Relaxed structures from a DFT study of these cases:
- tetrakis(tert-butoxo)hafnium adsorbed on amorphous InGaZnO4 with 6.9 OH per nm²
- the reaction O-H* + Hf(OtBu)4 → O-Hf(OtBu)3* + tBuOH (Hf(OtBu)4 = tetrakis(tert-butoxo)hafnium) on amorphous InGaZnO4 with 6.9 OH per nm²
- the reaction Hf(OtBu)4 → Hf(OtBu)3* + OtBu* (with one of the surface's OH pulled off it and onto the Hf in the product's settled form; Hf(OtBu)4 = tetrakis(tert-butoxo)hafnium) on amorphous InGaZnO4 with 6.9 OH per nm²

They can include metastable forms and reference structures, such as a clean host or a free molecule. Learned potentials proposed many of the starting structures, and made any amorphous part.

A slab (C16Ga24H64HfIn24O114Zn24), relaxed in r2SCAN+rVV10 with the first 98 atoms held:
267
Lattice="15.4868 0 0 -0.1021 15.0352 0 0 0 35" pbc="T T F"
H 13.029 4.179 6.038
H 4.184 5.554 6
H 5.234 11.696 6.038
H 11.877 13.072 6
O 13.683 4.069 6.732
H 7.177 4.803 6.737
O 5.889 11.587 6.732
H 14.87 12.321 6.737
O 13.054 0.759 7.05
O 4.207 5.426 6.95
O 5.259 8.277 7.05
O 11.899 12.943 6.95
H 0.749 6.621 7.134
H 8.441 14.138 7.134
O 7.815 4.482 7.381
O 0.02 12 7.381
H 9.416 5.014 7.561
H 1.622 12.532 7.561
Zn 7.619 2.545 7.902
Zn 15.311 10.063 7.902
O 5.814 2.281 8.016
Zn 14.177 5.475 8.03
O 0.263 6.619 7.963
O 13.507 9.799 8.016
Zn 6.383 12.993 8.03
O 7.955 14.137 7.963
In 13.474 2.422 8.124
Zn 4.81 3.884 8.088
Ga 4.793 6.894 8.071
In 5.679 9.94 8.124
Zn 12.502 11.401 8.088
Ga 12.486 14.412 8.071
O 10.194 4.968 8.162
O 2.399 12.485 8.162
O 9.234 1.816 8.442
O 1.44 9.334 8.442
O 5.685 5.521 9.051
O 12.799 6.346 9.114
O 13.377 13.039 9.051
O 5.005 13.863 9.114
O 3.44 1.095 9.243
Ga 9.948 3.357 9.173
Zn 7.566 5.383 9.236
O 11.132 8.613 9.243
Ga 2.154 10.875 9.173
Zn 15.258 12.901 9.236
O 14.334 3.949 9.269
O 6.54 11.467 9.269
O 11.721 3.012 9.376
O 3.424 4.023 9.447
H 2.582 4.517 9.396
In 10.544 6.698 9.402
O 3.55 7.158 9.45
O 3.927 10.53 9.376
O 11.116 11.54 9.447
H 10.275 12.035 9.396
In 2.75 14.216 9.402
O 11.243 14.676 9.45
In 5.529 0.868 9.578
In 1.426 7.387 9.645
In 13.221 8.385 9.578
In 9.118 14.905 9.645
O 13.868 1.059 9.787
O 6.073 8.577 9.787
O 8.496 6.919 9.881
O 0.701 14.436 9.881
O 8.463 3.826 10.243
O 0.668 11.343 10.243
O 7.379 0.467 10.582
In 12.734 4.636 10.6
O 1.461 5.46 10.619
O 15.071 7.985 10.582
In 4.939 12.154 10.6
O 9.153 12.978 10.619
Ga 15.463 0.855 10.681
O 1.015 2.371 10.734
Zn 0.083 4.048 10.749
Ga 7.668 8.372 10.681
O 8.707 9.889 10.734
Zn 7.775 11.566 10.749
In 12.019 1.399 10.783
In 4.501 5.53 10.838
In 4.225 8.917 10.783
In 12.194 13.047 10.838
In 3.087 2.375 10.89
In 10.779 9.893 10.89
O 10.985 5.633 11.12
O 3.19 13.151 11.12
O 5.166 2.21 11.183
O 12.858 9.728 11.183
O 9.916 1.225 11.385
Zn 8.12 2.108 11.381
O 2.121 8.743 11.385
Zn 0.326 9.626 11.381
Zn 7.973 4.783 11.968
O 14.294 5.046 11.964
Zn 0.179 12.3 11.968
O 6.499 12.564 11.964
O 6.315 5.732 11.874
O 12.525 3.001 11.951
O 4.688 10.527 11.974
O 13.982 13.196 11.954
O 10.431 8.147 12.103
O 2.765 0.635 12.22
O 3.537 4.268 12.209
O 11.208 11.799 12.21
Zn 14.968 6.867 12.287
Zn 7.163 14.408 12.294
Ga 1.913 5.071 12.435
O 4.305 7.408 12.401
Ga 9.588 12.607 12.436
O 11.999 14.921 12.358
O 7.309 8.378 12.52
O 15.142 0.756 12.551
Ga 2.872 13.894 12.847
O 7.433 2.992 12.899
Ga 10.594 6.384 12.857
O 15.175 10.51 12.904
Ga 6.09 7.109 13.068
Ga 2.602 7.988 13.105
Ga 13.72 14.603 13.131
Ga 10.395 0.472 13.177
O 0.892 3.704 13.165
O 1.351 6.647 13.207
O 8.564 11.232 13.189
O 8.995 14.179 13.183
In 5.41 2.336 13.276
O 9.175 5.218 13.335
In 13.132 9.806 13.259
O 1.451 12.727 13.276
In 9.155 9.163 13.426
In 1.45 1.618 13.517
In 13.263 3.927 13.573
O 13.968 7.878 13.642
In 5.519 11.42 13.578
O 6.239 0.378 13.664
O 12.02 5.646 13.891
O 4.255 13.151 13.9
O 10.235 2.113 14.116
O 2.479 9.511 14.138
Zn 1.182 10.867 14.105
Zn 8.885 3.414 14.15
O 9.802 7.386 14.457
O 11.198 9.8 14.484
O 3.511 2.268 14.558
O 1.965 14.874 14.67
O 5.484 3.932 14.766
Ga 13.329 6.603 14.767
O 6.663 6.976 14.818
Ga 5.572 14.098 14.78
O 13.283 11.18 14.874
Zn 0.588 13.605 14.857
O 14.283 14.419 14.918
O 11.21 14.978 14.937
O 13.117 2.377 14.953
Ga 0.54 4.135 14.96
O 14.46 5.095 15.007
O 5.328 9.927 15.036
Ga 8.289 11.64 15.001
O 6.701 12.587 15.025
H 6.346 4.039 15.225
Zn 8.5 6.154 15.174
O 3.697 7.407 15.229
H 14.154 11.44 15.233
Ga 11.481 1.727 15.419
O 0.619 2.334 15.423
O 2.176 4.772 15.448
Ga 3.701 9.243 15.495
O 8.41 9.82 15.463
O 9.917 12.28 15.47
O 0.365 11.823 15.629
Zn 14.543 1.297 15.707
Ga 3.852 3.783 15.726
O 8.054 4.299 15.727
Zn 6.798 8.871 15.738
Ga 11.575 11.267 15.68
In 10.527 8.394 16.084
In 2.948 0.872 16.181
Zn 5.409 6.48 16.179
Ga 10.548 13.851 16.234
Ga 2.674 6.31 16.35
O 12.5 7.376 16.265
O 4.738 14.79 16.325
H 0.717 11.671 16.511
H 8.338 4.05 16.611
H 13.099 7.891 16.818
O 12.008 12.805 16.752
Zn 13.682 13.639 16.778
H 5.444 0.204 16.928
O 4.171 5.284 16.908
O 9.163 7.076 17.005
O 3.012 9.68 17.115
O 11.21 1.922 17.215
O 3.849 2.512 17.181
O 11.303 10.027 17.169
O 1.444 7.191 17.299
O 6.256 7.873 17.326
H 14.677 10.725 17.28
O 13.891 0.548 17.406
O 9.392 14.579 17.391
H 11.517 2.776 17.536
H 14.148 3.605 17.474
H 1.766 8.092 17.456
H 9.798 0.428 17.634
O 1.417 0.588 17.611
H 8.461 7.409 17.577
H 3.497 10.364 17.584
H 13.042 0.947 17.668
H 1.206 3.854 17.667
H 1.238 1.53 17.79
H 10.876 10.424 17.935
H 3.566 2.867 18.031
H 5.701 8.287 17.993
H 1.605 11.713 17.968
C 14.377 10.921 18.309
H 13.315 11.17 18.314
O 14.939 13.302 18.269
C 14.061 3.938 18.513
H 13.895 5.017 18.507
H 0.951 5.325 18.623
C 1.056 4.24 18.68
H 14.514 9.996 18.874
H 13.196 3.45 18.968
C 1.184 11.779 18.974
C 15.169 12.045 18.97
Hf 15.279 0.225 19.214
O 0.019 2.18 19.254
C 15.32 3.572 19.301
H 1.949 4.012 19.271
H 11.209 14.235 19.448
H 1.409 10.836 19.477
H 1.691 12.592 19.495
H 11.561 1.688 19.75
H 3.524 0.727 19.908
O 13.65 0.104 20.239
C 14.682 12.146 20.416
H 13.616 12.362 20.437
H 2.465 2.02 20.5
C 11.388 14.14 20.521
O 1.052 14.767 20.513
H 11.775 13.141 20.721
C 3.056 1.152 20.799
C 11.836 1.555 20.799
C 15.184 4.007 20.759
H 15.018 5.084 20.832
H 14.855 11.193 20.921
C 12.467 0.178 21
H 15.21 12.925 20.964
H 3.353 13.496 20.965
H 10.427 14.239 21.032
H 12.541 2.337 21.083
H 14.348 3.49 21.232
H 0.608 3.76 21.308
C 2.141 0.111 21.446
H 10.934 1.663 21.406
H 3.839 1.475 21.488
C 2.841 13.908 21.837
H 2.175 13.142 22.241
H 0.831 1.555 22.367
C 12.729 15.002 22.467
H 13.218 14.034 22.595
H 3.59 14.15 22.594
C 1.439 0.7 22.668
H 13.522 0.746 22.796
H 0.677 14.988 23.113
H 11.841 15.032 23.102
H 2.158 1.027 23.423

A slab (C16Ga24H64HfIn24O114Zn24), relaxed in r2SCAN+rVV10 with the first 98 atoms held:
267
Lattice="15.4868 0 0 -0.1021 15.0352 0 0 0 35" pbc="T T F"
H 13.029 4.179 6.038
H 4.184 5.554 6
H 5.234 11.696 6.038
H 11.877 13.072 6
O 13.683 4.069 6.732
H 7.177 4.803 6.737
O 5.889 11.587 6.732
H 14.87 12.321 6.737
O 13.054 0.759 7.05
O 4.207 5.426 6.95
O 5.259 8.277 7.05
O 11.899 12.943 6.95
H 0.749 6.621 7.134
H 8.441 14.138 7.134
O 7.815 4.482 7.381
O 0.02 12 7.381
H 9.416 5.014 7.561
H 1.622 12.532 7.561
Zn 7.619 2.545 7.902
Zn 15.311 10.063 7.902
O 5.814 2.281 8.016
Zn 14.177 5.475 8.03
O 0.263 6.619 7.963
O 13.507 9.799 8.016
Zn 6.383 12.993 8.03
O 7.955 14.137 7.963
In 13.474 2.422 8.124
Zn 4.81 3.884 8.088
Ga 4.793 6.894 8.071
In 5.679 9.94 8.124
Zn 12.502 11.401 8.088
Ga 12.486 14.412 8.071
O 10.194 4.968 8.162
O 2.399 12.485 8.162
O 9.234 1.816 8.442
O 1.44 9.334 8.442
O 5.685 5.521 9.051
O 12.799 6.346 9.114
O 13.377 13.039 9.051
O 5.005 13.863 9.114
O 3.44 1.095 9.243
Ga 9.948 3.357 9.173
Zn 7.566 5.383 9.236
O 11.132 8.613 9.243
Ga 2.154 10.875 9.173
Zn 15.258 12.901 9.236
O 14.334 3.949 9.269
O 6.54 11.467 9.269
O 11.721 3.012 9.376
O 3.424 4.023 9.447
H 2.582 4.517 9.396
In 10.544 6.698 9.402
O 3.55 7.158 9.45
O 3.927 10.53 9.376
O 11.116 11.54 9.447
H 10.275 12.035 9.396
In 2.75 14.216 9.402
O 11.243 14.676 9.45
In 5.529 0.868 9.578
In 1.426 7.387 9.645
In 13.221 8.385 9.578
In 9.118 14.905 9.645
O 13.868 1.059 9.787
O 6.073 8.577 9.787
O 8.496 6.919 9.881
O 0.701 14.436 9.881
O 8.463 3.826 10.243
O 0.668 11.343 10.243
O 7.379 0.467 10.582
In 12.734 4.636 10.6
O 1.461 5.46 10.619
O 15.071 7.985 10.582
In 4.939 12.154 10.6
O 9.153 12.978 10.619
Ga 15.463 0.855 10.681
O 1.015 2.371 10.734
Zn 0.083 4.048 10.749
Ga 7.668 8.372 10.681
O 8.707 9.889 10.734
Zn 7.775 11.566 10.749
In 12.019 1.399 10.783
In 4.501 5.53 10.838
In 4.225 8.917 10.783
In 12.194 13.047 10.838
In 3.087 2.375 10.89
In 10.779 9.893 10.89
O 10.985 5.633 11.12
O 3.19 13.151 11.12
O 5.166 2.21 11.183
O 12.858 9.728 11.183
O 9.916 1.225 11.385
Zn 8.12 2.108 11.381
O 2.121 8.743 11.385
Zn 0.326 9.626 11.381
Zn 7.973 4.783 11.968
O 14.294 5.046 11.964
Zn 0.179 12.3 11.968
O 6.499 12.564 11.964
O 6.312 5.729 11.88
O 14.004 13.249 11.876
O 12.49 2.997 11.979
O 4.698 10.518 11.972
O 2.744 0.633 12.117
O 10.428 8.137 12.105
O 3.535 4.282 12.212
O 11.234 11.797 12.208
Zn 14.948 6.873 12.295
Zn 7.157 14.387 12.288
Ga 1.906 5.072 12.437
O 4.293 7.416 12.435
Ga 9.607 12.587 12.431
O 15.099 0.844 12.522
O 7.302 8.369 12.52
O 11.976 14.928 12.454
O 7.456 2.978 12.901
Ga 10.603 6.361 12.865
O 15.13 10.502 12.903
Ga 2.816 13.887 12.862
Ga 10.345 0.476 13.058
Ga 6.086 7.101 13.082
Ga 2.571 7.998 13.086
Ga 13.777 14.615 13.087
O 0.909 3.706 13.204
O 1.344 6.642 13.216
O 8.615 11.225 13.2
O 9.033 14.15 13.213
In 5.429 2.311 13.279
O 9.221 5.141 13.321
In 13.108 9.846 13.284
O 1.428 12.672 13.312
In 9.151 9.127 13.436
In 1.45 1.618 13.45
In 13.259 3.88 13.617
In 5.484 11.404 13.601
O 6.273 0.362 13.655
O 13.958 7.887 13.661
O 12.042 5.624 13.888
O 4.256 13.143 13.888
Zn 1.144 10.866 14.127
O 10.201 1.893 14.183
Zn 8.934 3.334 14.152
O 2.423 9.457 14.184
O 2.004 14.863 14.446
O 3.512 2.251 14.536
O 9.797 7.338 14.453
O 11.232 9.761 14.502
O 5.533 3.807 14.844
Ga 13.35 6.577 14.766
O 6.673 6.938 14.823
Ga 5.579 14.083 14.761
O 14.329 14.438 14.832
O 13.161 11.427 14.861
Ga 0.569 4.088 15.01
O 14.474 5.048 15.014
Ga 8.305 11.627 15.004
O 6.713 12.568 15
O 13.041 2.376 15.098
O 5.273 9.905 15.064
Zn 8.515 6.072 15.186
Zn 0.711 13.625 15.174
H 6.397 3.924 15.297
H 14.04 11.547 15.286
O 0.642 2.262 15.435
O 3.728 7.392 15.433
O 8.387 9.792 15.413
O 9.935 12.298 15.526
Ga 11.388 1.748 15.592
O 2.175 4.72 15.581
Ga 3.64 9.232 15.563
O 8.125 4.21 15.727
Zn 6.765 8.853 15.721
O 0.304 11.76 15.668
O 11.448 14.946 15.683
Zn 14.517 1.314 15.778
Ga 3.865 3.704 15.76
Ga 11.511 11.199 15.76
In 2.888 0.78 16.089
In 10.542 8.305 16.101
Zn 5.451 6.441 16.228
O 12.518 7.329 16.275
Zn 13.131 13.952 16.288
O 4.746 14.807 16.279
H 8.596 3.912 16.517
Ga 2.739 6.227 16.501
H 0.642 11.489 16.527
Ga 10.376 13.745 16.611
H 13.112 7.847 16.833
H 5.434 0.278 16.853
O 10.435 2.584 16.903
O 4.258 5.174 16.942
O 9.169 6.991 17.001
O 1.44 14.5 17.008
O 2.896 9.808 17.121
H 14.134 10.245 17.077
O 11.924 12.689 17.122
O 3.678 2.399 17.192
O 11.153 9.977 17.196
O 6.348 7.837 17.34
O 14.29 0.19 17.372
H 9.353 0.494 17.493
H 10.982 3.101 17.5
H 8.442 7.341 17.536
H 3.391 10.522 17.531
H 7.881 10.765 17.505
O 9.046 14.584 17.466
H 0.684 14.854 17.502
O 1.566 7.013 17.591
H 0.127 9.438 17.646
H 1.841 7.93 17.729
H 7.689 12.543 17.655
H 10.552 10.463 17.826
C 14.62 9.784 17.938
H 3.367 2.754 18.029
H 5.838 8.246 18.044
H 15.187 12.567 18.007
H 13.754 0.39 18.149
C 7.662 11.59 18.189
H 14.033 8.917 18.256
H 6.647 11.451 18.571
H 1.121 11.65 18.568
O 9.984 11.761 18.751
C 0.103 11.962 18.821
H 12.874 1.88 18.905
H 11.125 1.664 19.111
C 14.681 10.77 19.107
O 13.383 11.266 19.331
C 8.677 11.594 19.327
H 8.847 9.436 19.366
Hf 11.814 12.389 19.408
O 12.104 14.345 19.46
C 12.08 1.698 19.636
H 0.157 12.603 19.704
H 8.434 13.692 19.711
C 8.645 10.258 20.06
H 0.709 9.665 20.184
H 14.448 0.436 20.297
H 12.074 2.544 20.326
C 15.181 10.035 20.349
C 8.382 12.756 20.27
C 12.284 0.39 20.396
H 7.668 10.085 20.517
H 14.54 9.181 20.572
H 7.38 12.656 20.695
H 9.403 10.245 20.842
H 10.202 0.291 20.948
C 13.661 0.352 21.052
H 9.104 12.779 21.085
H 15.189 10.704 21.211
O 11.453 12.064 21.286
C 11.177 0.259 21.438
H 13.696 14.442 21.58
H 12.787 9.849 21.749
H 13.78 1.17 21.765
H 11.068 9.497 21.959
H 11.162 14.347 21.966
H 11.231 1.078 22.159
C 11.929 9.998 22.403
C 11.66 11.492 22.565
H 13.742 12.059 22.572
H 9.545 11.234 22.962
C 12.866 12.169 23.214
H 12.135 9.532 23.369
C 10.411 11.72 23.415
H 12.674 13.233 23.361
H 10.198 12.787 23.505
H 13.087 11.723 24.185
H 10.548 11.31 24.418

A slab (C16Ga24H64HfIn24O114Zn24), relaxed in r2SCAN+rVV10 with the first 98 atoms held:
267
Lattice="15.4868 0 0 -0.1021 15.0352 0 0 0 35" pbc="T T F"
H 13.029 4.179 6.038
H 4.184 5.554 6
H 5.234 11.696 6.038
H 11.877 13.072 6
O 13.683 4.069 6.732
H 7.177 4.803 6.737
O 5.889 11.587 6.732
H 14.87 12.321 6.737
O 13.054 0.759 7.05
O 4.207 5.426 6.95
O 5.259 8.277 7.05
O 11.899 12.943 6.95
H 0.749 6.621 7.134
H 8.441 14.138 7.134
O 7.815 4.482 7.381
O 0.02 12 7.381
H 9.416 5.014 7.561
H 1.622 12.532 7.561
Zn 7.619 2.545 7.902
Zn 15.311 10.063 7.902
O 5.814 2.281 8.016
Zn 14.177 5.475 8.03
O 0.263 6.619 7.963
O 13.507 9.799 8.016
Zn 6.383 12.993 8.03
O 7.955 14.137 7.963
In 13.474 2.422 8.124
Zn 4.81 3.884 8.088
Ga 4.793 6.894 8.071
In 5.679 9.94 8.124
Zn 12.502 11.401 8.088
Ga 12.486 14.412 8.071
O 10.194 4.968 8.162
O 2.399 12.485 8.162
O 9.234 1.816 8.442
O 1.44 9.334 8.442
O 5.685 5.521 9.051
O 12.799 6.346 9.114
O 13.377 13.039 9.051
O 5.005 13.863 9.114
O 3.44 1.095 9.243
Ga 9.948 3.357 9.173
Zn 7.566 5.383 9.236
O 11.132 8.613 9.243
Ga 2.154 10.875 9.173
Zn 15.258 12.901 9.236
O 14.334 3.949 9.269
O 6.54 11.467 9.269
O 11.721 3.012 9.376
O 3.424 4.023 9.447
H 2.582 4.517 9.396
In 10.544 6.698 9.402
O 3.55 7.158 9.45
O 3.927 10.53 9.376
O 11.116 11.54 9.447
H 10.275 12.035 9.396
In 2.75 14.216 9.402
O 11.243 14.676 9.45
In 5.529 0.868 9.578
In 1.426 7.387 9.645
In 13.221 8.385 9.578
In 9.118 14.905 9.645
O 13.868 1.059 9.787
O 6.073 8.577 9.787
O 8.496 6.919 9.881
O 0.701 14.436 9.881
O 8.463 3.826 10.243
O 0.668 11.343 10.243
O 7.379 0.467 10.582
In 12.734 4.636 10.6
O 1.461 5.46 10.619
O 15.071 7.985 10.582
In 4.939 12.154 10.6
O 9.153 12.978 10.619
Ga 15.463 0.855 10.681
O 1.015 2.371 10.734
Zn 0.083 4.048 10.749
Ga 7.668 8.372 10.681
O 8.707 9.889 10.734
Zn 7.775 11.566 10.749
In 12.019 1.399 10.783
In 4.501 5.53 10.838
In 4.225 8.917 10.783
In 12.194 13.047 10.838
In 3.087 2.375 10.89
In 10.779 9.893 10.89
O 10.985 5.633 11.12
O 3.19 13.151 11.12
O 5.166 2.21 11.183
O 12.858 9.728 11.183
O 9.916 1.225 11.385
Zn 8.12 2.108 11.381
O 2.121 8.743 11.385
Zn 0.326 9.626 11.381
Zn 7.973 4.783 11.968
O 14.294 5.046 11.964
Zn 0.179 12.3 11.968
O 6.499 12.564 11.964
O 6.307 5.756 11.878
O 14.007 13.247 11.882
O 12.513 2.997 11.975
O 4.635 10.531 11.969
O 10.439 8.139 12.102
O 2.741 0.627 12.213
O 3.542 4.285 12.207
O 11.225 11.796 12.209
Zn 14.946 6.869 12.293
Zn 7.176 14.39 12.274
Ga 1.919 5.089 12.441
Ga 9.598 12.585 12.441
O 11.979 14.928 12.409
O 15.128 0.847 12.524
O 4.272 7.445 12.507
O 7.302 8.367 12.526
Ga 2.845 13.885 12.845
O 7.437 2.988 12.89
Ga 10.598 6.365 12.865
O 15.177 10.505 12.911
Ga 10.369 0.482 13.1
Ga 6.08 7.11 13.107
Ga 2.538 8.049 13.081
Ga 13.765 14.653 13.052
O 0.921 3.73 13.194
O 1.345 6.668 13.207
O 8.585 11.206 13.179
O 9.036 14.157 13.211
In 5.426 2.292 13.284
O 9.2 5.165 13.329
In 13.121 9.842 13.275
O 1.449 12.692 13.298
In 9.156 9.13 13.428
O 6.281 0.347 13.633
In 1.469 1.642 13.562
In 13.28 3.907 13.607
O 13.964 7.903 13.648
In 5.488 11.384 13.572
O 12.041 5.645 13.884
O 4.262 13.148 13.861
O 10.196 1.976 14.145
Zn 8.894 3.36 14.154
Zn 1.136 10.855 14.194
O 2.401 9.407 14.314
O 9.781 7.352 14.446
O 3.543 2.174 14.548
O 11.199 9.785 14.51
O 1.867 14.907 14.655
O 5.499 3.807 14.826
Ga 13.347 6.603 14.763
O 13.212 11.344 14.825
Ga 5.619 14.065 14.75
O 14.318 14.487 14.796
O 6.605 6.904 14.861
O 5.328 9.775 14.933
Ga 0.605 4.19 15
O 14.492 5.11 14.989
Ga 8.266 11.57 14.993
O 6.675 12.498 15.002
Zn 0.609 13.542 14.961
O 13.032 2.432 15.085
Zn 8.507 6.096 15.199
H 6.353 3.959 15.283
H 14.089 11.5 15.252
O 11.38 14.95 15.323
O 0.603 2.391 15.443
O 2.277 4.83 15.422
O 8.401 9.762 15.449
Ga 11.395 1.758 15.533
O 9.856 12.268 15.493
Ga 3.835 3.676 15.742
O 8.105 4.236 15.737
Zn 6.791 8.797 15.733
Ga 3.674 9.411 15.666
Ga 11.535 11.255 15.722
O 0.268 11.791 15.676
Zn 14.532 1.394 15.755
In 3.157 0.586 16.148
In 10.543 8.338 16.084
O 3.698 7.655 16.18
Zn 13.1 13.993 16.195
O 12.521 7.359 16.266
O 4.925 14.705 16.313
Zn 5.445 6.481 16.384
Ga 10.38 13.798 16.398
H 8.497 3.946 16.569
H 4.385 11.378 16.576
H 0.622 11.65 16.608
Ga 2.732 6.145 16.685
O 3.514 10.973 16.717
H 13.11 7.894 16.812
O 11.877 12.752 16.886
O 4.284 5.117 16.973
O 9.235 6.99 17.012
H 14.858 9.698 16.993
O 10.579 2.307 17.062
H 4.866 14.003 17.115
O 3.414 2.414 17.156
O 11.335 9.971 17.172
O 14.178 0.272 17.301
O 6.551 7.77 17.394
H 7.228 12.703 17.422
O 2.234 14.023 17.366
H 8.478 7.34 17.508
O 9.218 14.614 17.47
H 9.569 0.512 17.555
H 11.114 2.905 17.59
H 14.013 11.924 17.574
O 1.274 6.303 17.707
H 1.355 14.235 17.707
H 6.817 0.044 17.913
H 3.748 2.562 18.045
H 0.581 8.898 18.001
C 15.163 9.508 18.027
H 10.99 10.346 17.987
H 13.79 0.633 18.102
O 1.071 11.449 18.125
H 6.116 8.166 18.155
O 4.759 13.135 18.23
H 1.369 6.949 18.411
H 14.374 8.942 18.533
H 6.749 11.405 18.54
C 7.052 12.452 18.469
H 3.59 8.291 18.618
C 14.238 11.753 18.624
Hf 2.895 12.214 18.638
C -0.049 10.828 18.755
C 6.373 14.824 18.913
H 7.988 12.596 19.011
C 5.954 13.357 19.021
H 5.781 9.624 19.141
H 13.345 11.323 19.081
H 14.443 12.715 19.096
H 5.633 0.431 19.182
H 2.533 0.811 19.442
H 7.196 15.02 19.602
C 3.339 8.325 19.682
O 3.56 10.704 19.668
H 0.165 14.762 19.689
H 2.254 8.39 19.777
O 2.327 13.292 20.139
H 3.671 7.397 20.154
C 5.516 9.422 20.181
C 0.237 10.564 20.229
C 3.996 9.547 20.33
H 1.066 9.869 20.341
C 2.739 0.607 20.496
H 5.862 8.427 20.469
C 5.678 13.051 20.49
H 3.815 0.483 20.62
H 5.248 12.061 20.614
H 14.844 10.142 20.719
H 0.512 11.493 20.731
C 0.395 14.571 20.74
H 6.045 10.154 20.791
H 4.973 13.773 20.9
C 1.899 14.374 20.929
H 2.417 1.467 21.087
H 6.607 13.113 21.061
H 15.337 13.68 21.055
H 0.14 0.384 21.329
C 3.629 9.642 21.811
H 2.547 9.697 21.937
H 4.067 10.544 22.241
H 4.001 8.775 22.362
C 2.206 14.048 22.39
H 3.278 13.897 22.526
H 1.693 13.129 22.68
H 1.88 14.854 23.052
